Simulation summary

At the GGA-PBEsol level, a (110) film of Al2 Rh1 Ru1 (about 10 Å thick, with Ti for the outermost Al) shows a mean distance to the nearest neighbour of 2.543 Å, a height between the outermost atoms of 8.506 Å and a distance from a replaced site to the nearest atom of the rest of the film of 2.532 Å. At the r²SCAN level, HgTe (F-43m) shows a lattice constant a of 6.578 Å, a density of 7.658 g/cm³, a mean distance to the nearest neighbour of 2.848 Å and a shortest distance between two atoms of 2.848 Å. Experiment gives it a = 6.461 Å (zinc-blende) and a density of 8.17 g/cm³. According to r²SCAN, the monoclinic Au1 In2 Sb2(001) surface (P2/c) (5.7 Å film) has a work function of 3.95 eV. According to PBEsol+D3(BJ), the (11-20) surface of Ga2CO (P3m1) (9.9 Å film) has a density of states within about 0.2 eV of the Fermi level of 0.075 states/eV per atom. At the PW91 level, orthorhombic Ga (Cmce) shows a density of states within about 0.2 eV of the Fermi level of 0.205 states/eV per atom. At the PBE+D3(BJ) level, trigonal ordered HfS$_{1.8}$Se$_{0.2}$ (P3m1) shows a theoretical widest gap near the Fermi level of 0.415 eV and a theoretical gap between filled and empty levels of 0.415 eV. According to HSE, trigonal ordered In$_{0.5}$Ga$_{0.5}$As (P3m1) has a theoretical widest gap near the Fermi level of 0.483 eV and a theoretical gap between filled and empty levels of 0.483 eV. Experimentally, In0.5Ga0.5As (alloy, F-43m) has a band gap of 0.72 eV (polycrystal, 300 K, direct, n = 5e16 to 2.5e18 cm-3, photoconductivity). According to HSE, a sheet of BiSbSe3 (C2/m) (1 layer) has a theoretical smallest direct gap of 1.653 eV. At the GGA-PBEsol level, the (100) surface of YMnSi (P4/nmm) (5.8 Å film) shows a surface energy of 1.83 J/m². At the SevenNet-l3i5 (machine-learned potential) level, monoclinic ordered ZnGeAs$_{1.5}$P$_{0.5}$ (C2) shows a shear modulus (Hill average) of 24.28 GPa, a Young's modulus (Hill average) of 64.87 GPa, a highest zone-centre vibration of the computed cell of 334.1 cm⁻¹, an energy of mixing from ZnGeP2 and ZnGeAs2 in the I-42d structure of -4.178 meV/atom, a Poisson's ratio (Hill average) of 0.336 and a longitudinal speed of sound in a polycrystal of 4.497 km/s. At the r²SCAN level, FeAsS (P21/c) (remark: doubtful: it includes the strain energy of another functional's geometry) shows a formation energy of -0.37 eV per atom. At the HSE06@PBE level, the orthorhombic B1 C2 P1(110) surface (P222$_1$) (5.7 Å film) shows an ionization energy of 4.72 eV. According to GGA-PBE, orthorhombic F1 O7 Sb3 (Cmmm) has a density of states within about 0.4 eV of the Fermi level of 0.073 states/eV per atom. According to GGA-PBEsol, the rhombohedral Cd1 Mn1 S1 Se1(11$\bar{2}$0) surface (R3m) (3.8 Å film) (remark: not the ground state) has an ionization energy of 4.73 eV. At the LDA level, the cubic N1 Y1(001) surface (Fm$\bar{3}$m) (9.6 Å film) shows a mean distance to the nearest neighbour of 2.305 Å, a distance between the film's outermost nuclei of 7.103 Å and a shortest distance between two atoms of 2.294 Å. According to vdW-DF-cx, WMoC (P21212) has a density of states within about 0.4 eV of the Fermi level of 0.532 states/eV per atom. At the r²SCAN+D4 level, the orthorhombic ordered Mg$_{0.2}$Zn$_{0.8}$S(100) surface (Imm2) (5.7 Å film) shows an electron affinity of 3.19 eV. At the GGA-PBEsol level, neutral oxygen at an interstitial site in monoclinic ordered Mg$_{0.375}$Zn$_{0.625}$S$_{0.5}$Se$_{0.5}$ (Pm) (32-atom cell) shows a largest shift of a host atom of 0.643 Å. According to r²SCAN, substitutional oxygen on the nitrogen site (next to 3 Hf, 1 Ti and 2 Zr) in triclinic ordered Hf$_{0.5}$Zr$_{0.25}$Ti$_{0.25}$N (P$\bar{1}$) (1 in 16) has a lattice constant a of 3.172 Å, a lattice constant b of 5.486 Å, a lattice constant c of 5.504 Å, a mean distance from the doped site to its 6 nearest neighbours of 2.330 Å and a change in volume per atom of 0.125 %. At the r²SCAN level, Nb$_2$CP MAX phase shows a lattice constant a of 3.304 Å and a lattice constant c of 11.54 Å. Experimentally, it has a = 3.28, c = 11.5 Å. At the PBE+D3(BJ) level, a sheet of Cu1 O2 Sn1 (remark: doubtful: it includes the strain energy of another functional's geometry) shows an energy of mixing from SnO and CuO as such sheets of -71.17 meV/atom. According to GGA-PBEsol, monoclinic In2 N1 P5 Sc3 Y1 (C2/m) has a volume of 18.6 Å³ per atom. According to PBE+D3(BJ), a sheet of tetragonal F4 Pb1 (I4/mmm) (1 layer) has an ionization energy of 10.52 eV. According to HSEsol, the monoclinic Ag1 Hf1 Rb1 Te3(010) surface (P2$_1$/m) (4.2 Å film) has a theoretical band gap of 2.22 eV. According to LAK, tetragonal As1 Ir1 Ni1 (P4/nmm) (remark: doubtful: the average over energy may be far from the value at the Fermi level itself, and can even change the other way) has a density of states within about 0.4 eV of the Fermi level of 0.231 states/eV per atom. According to GGA-PBEsol, GeSc2SeTe3 (Imm2) has a volume of 26.7 Å³ per atom. According to GGA-PBE, rhombohedral Bi1 Ga2 Sb1 (R3m) has a lattice constant a of 4.475 Å and a lattice constant c of 21.95 Å. According to PBE+D3(BJ), rhombohedral Cl1 Y1 (R$\bar{3}$m) has a lattice constant a of 3.683 Å, a lattice constant c of 27.96 Å, a density of 3.772 g/cm³, a mean distance to the nearest neighbour of 2.760 Å and a mean spacing of the layers of 9.320 Å. According to GGA-PBEsol, monoclinic GaAlO$_3$ (C2/m) has a lattice constant a of 12.11 Å, a lattice constant b of 3.000 Å, a lattice constant c of 5.718 Å, a density of 4.759 g/cm³, a mean distance to the nearest neighbour of 1.808 Å and a β of the conventional cell of 103.5 °. At the GGA-PBE level, the orthorhombic ordered Ge$_{0.5}$Si$_{0.5}$O$_2$(110) surface (C222$_1$) (15.0 Å film) shows an ionization energy of 8.40 eV. At the CHGNet 0.3.0 (machine-learned potential) level, hexagonal Al3 Mg1 (P6$_3$/mmc) shows a highest zone-centre vibration of the computed cell of 200.9 cm⁻¹ and an energy of mixing from Mg and Al in the P63/mmc structure of -30.64 meV/atom. According to GGA-PBEsol, chalcopyrite BeGeAs$_2$ has a theoretical band gap of 0.54 eV.